ZrO2 (polar orthorhombic, No. 29) doped with La and Nb on 6.25% and 6.25% of the cation sites respectively, (001) film, -2% biaxial strain, Zr28La2Nb2O64 SQS cell, homogeneous polarization switching with polar and spacer layers interchanged
functional: DFT (LDA)
remark: the same calculation in r2SCAN+rVV10 missed its lab check; real films switch at far lower fields
E_c,int from the path's maximum slope, forward direction: 7.4 MV/cm
ideal coercive field from the steepest point of the switching energy profile, backward: 7.9 MV/cm

polar orthorhombic (Pca21) ZrO2 with V on 12.5% of the cation sites and N on 6.25% of the anion sites, stress-free, one quasi-random Zr28V4O60N4 cell, uniform polarization reversal through the tetragonal structure
functional: DFT (LDA)
remark: the same calculation in r2SCAN+rVV10 missed its lab check; the polar phase is strongly distorted; a more distorted form of the stress-free polar phase is lower; real films switch at far lower fields
E_c,int from the path's maximum slope, forward direction: 17.0 MV/cm
ideal coercive field from the steepest point of the switching energy profile, backward: 9.7 MV/cm

ZrO2 (Pca2₁) doped with Ti at 12.5% of the cation sublattice, ε = -2% (biaxial), (111) film, Zr28Ti4O64 SQS supercell, uniform P reversal along the tetragonal-mediated path
functional: r2SCAN+rVV10
remark: this method missed its lab check; the tetragonal structure is distorted; real films switch at far lower fields
E_c,int from the path's maximum slope, forward direction: 11.0 MV/cm
ideal coercive field from the steepest point of the switching energy profile, backward: 9.5 MV/cm

polar orthorhombic (Pca21) HfO2 with N on 3.12% of the anion sites and compensating vacancies on 1.56% of the O sites, (001) film, in-plane strain 0% (biaxial), Hf32O61N2 cell, uniform P → −P via Pbcm, O ions crossing cation planes
functional: r2SCAN+rVV10
remark: this method missed its lab check; real films switch at far lower fields
E_c,int from the path's maximum slope, forward direction: 19.9 MV/cm
ideal coercive field from the steepest point of the switching energy profile, backward: 19.0 MV/cm